Crystal  Symmetry  System  Functional  Remark  Result
Sr5Ge3  No. 140  silicon atom occupying a germanium lattice site (Si(Ge)) (8-fold site), 1 out of 12  HSE06  doubtful: it includes the strain energy of another functional's geometry  energy of substitution 0.57 eV
CoNi3Al4  No. 47  gold atom occupying a nickel lattice site (Au(Ni)) (site 2 of 2), 1 out of 12  r²SCAN  doubtful: the cells may be in different spin or electronic states, so their differences needn't come from the stated change  electronic DOS in a window of about ±0.4 eV centered on the Fermi energy 0.425 states/eV per atom; total spin magnetic moment of the cell 3.914 μB
MnAl5  No. 11  lead atom occupying an aluminum lattice site (Pb(Al)) (site 4 of 4), 1 out of 30  LDA  doubtful: it includes the strain energy of another functional's geometry  energy of substitution 1.05 eV
IrNi5Zn6  Cmmm  (010) surface, 18.3 Å film  HSE06  -  computed band-gap energy 0.00 eV
K3AuSe2  No. 167  neutral gold vacancy (V(Au)), calculated in a cell of 24 atoms  r2SCAN+D4  -  total spin magnetic moment of the cell 1 μB; largest on-site spin moment 0.415 μB
ordered MoS0.5SeTe0.5  No. 187  phosphorus atom occupying a sulfur lattice site (P(S)), with 25% phosphorus  mTASK  doubtful: the moment doesn't fit the electron count, so bands are partly filled on this k-mesh  total spin magnetic moment of the cell 0.679 μB; largest on-site spin moment 0.189 μB
(100) CaTi2WO8 surface  No. 12  10.5 Å thin film  HISS  -  computed direct gap Eg,dir 4.018 eV
(001) CsTeSe3 surface  No. 14  19.6 Å thin film  HSE06  -  electron affinity (EA) 2.83 eV
ordered SrMg0.5Zn0.5  No. 123  -  HSE06  -  computed band-gap energy 0.00 eV
Rb2NaNbOF5  No. 107  -  r2SCAN+D3(BJ)  doubtful: the average over energy may be far from the value at the Fermi level itself, and can even change the other way  electronic DOS in a window of about ±0.4 eV centered on the Fermi energy 0.280 states/eV per atom
BiSbTe  No. 62  -  r²SCAN  -  a-axis lattice constant 8.548 Å; b 4.266 Å; unit-cell edge length c 11.41 Å
(110) TiIr2In surface  No. 123  10.5 Å thin film  r²SCAN  -  electronic DOS in a window of about ±0.2 eV centered on the Fermi energy 0.558 states/eV per atom
(11-20) SrIrZnSn surface  No. 160  6.6 Å thin film  PBEsol  -  work function 3.29 eV
RbNaMgO2  -  slab cut parallel to the (001) plane, ~9 Å thick, indexed on the ordered crystal's axes, outermost Rb replaced by K  LDA  -  electron affinity (EA) 2.26 eV
H3CdSI3  No. 1  free-standing 2D crystal, 2-layer stack  LDA  -  computed band-gap energy 1.95 eV
(11-20) Ru2Co surface  No. 187  7.9 Å thin film  PBEsol  -  electronic DOS in a window of about ±0.2 eV centered on the Fermi energy 1.424 states/eV per atom; spin polarization P close to the Fermi level -15.65 %; largest on-site spin moment 1.636 μB